Simulation summary

PBEsol+D3(BJ) run on Rh2O3(II)-type alumina, Pb substituting for Al, site fraction 1/16 finished: net μ_spin per cell = 0.926 μ_B, largest atomic spin magnetic moment = 0.255 μ_B
DFT-LDA run on Hg3Zn2Te5 [#8], vanadium substituting for Zn, site fraction 1/6 (remark: doubtful: the moment doesn't fit the electron count, so bands are partly filled on this k-mesh) finished: net μ_spin per cell = 2.889 μ_B, largest atomic spin magnetic moment = 2.978 μ_B
GGA-PBEsol run on Li2RaSiS4 [#121], neutral Ra vacancy, periodic cell with 32 atoms (remark: doubtful) finished: net μ_spin per cell = 0.293 μ_B, largest atomic spin magnetic moment = 0.021 μ_B
r²SCAN+rVV10 run on BaAs2 [#7], Pb substituting for As (site 4 of 6), site fraction 1/24 finished: net μ_spin per cell = 1 μ_B, largest atomic spin magnetic moment = 0.168 μ_B
TASK run on BaAg2F8 [I422], Zn substituting for Ag, 1 in 6 finished: net μ_spin per cell = 1.008 μ_B, largest atomic spin magnetic moment = 0.278 μ_B
DFT-LDA run on In6GaP4As3 [#8], neutral As vacancy (next to 1 Ga and 3 In), periodic cell with 42 atoms (remark: doubtful: the moment doesn't fit the electron count, so bands are partly filled on this k-mesh) finished: net μ_spin per cell = 0.648 μ_B, largest atomic spin magnetic moment = 0.132 μ_B
PBEsol+U run on CaMgSc4O8 [R3m], Cd substituting for Sc (4-fold site), 1 in 16 finished: net μ_spin per cell = 0.978 μ_B, largest atomic spin magnetic moment = 0.127 μ_B
GGA-PBEsol run on BiFeO3 [R-3], Sb substituting for Bi, 1 in 8 finished: net μ_spin per cell = 0.000 μ_B, largest atomic spin magnetic moment = 3.676 μ_B
r²SCAN run on glaserite-type Rb3NaRu2O8, neutral Rb vacancy (6-fold site), periodic cell with 42 atoms finished: net μ_spin per cell = 11 μ_B, largest atomic spin magnetic moment = 0.825 μ_B
vdW-DF2 run on CaMnF5 [C2/c], Sn substituting for Mn, 1 in 4 (remark: not the ground state) finished: net μ_spin per cell = 13 μ_B, largest atomic spin magnetic moment = 4.028 μ_B
r²SCAN run on Zr3GeO8 [#121], Mn substituting for Zr (8-fold site), site fraction 1/6 finished: net μ_spin per cell = 3 μ_B, largest atomic spin magnetic moment = 3.075 μ_B
r²SCAN run on InCoF6 [R-3], neutral Co-on-In antisite, 32-atom cell finished: net μ_spin per cell = 20 μ_B, largest atomic spin magnetic moment = 3.243 μ_B
r²SCAN run on CaLa2SnO6 [#148], Nb substituting for Sn, site fraction 1/4 finished: net μ_spin per cell = 1 μ_B, largest atomic spin magnetic moment = 0.608 μ_B
rVV10 run on ZrGeO4 [I41/a], P substituting for Ge, 1 in 10 finished: net μ_spin per cell = 0.996 μ_B, largest atomic spin magnetic moment = 0.255 μ_B
GGA-PBEsol run on RaHfS3 [#6], neutral Hf self-interstitial, periodic cell with 30 atoms (remark: doubtful: the moment doesn't fit the electron count, so bands are partly filled on this k-mesh) finished: net μ_spin per cell = 1.111 μ_B, largest atomic spin magnetic moment = 0.425 μ_B
PBEsol+SOC run on rocksalt barium oxide, Gd substituting for Ba, site fraction 1/16 (remark: doubtful) finished: net μ_spin per cell = 7.732 μ_B, largest atomic spin magnetic moment = 6.744 μ_B, max. abs. orbital moment on a single atom = 0.018 μ_B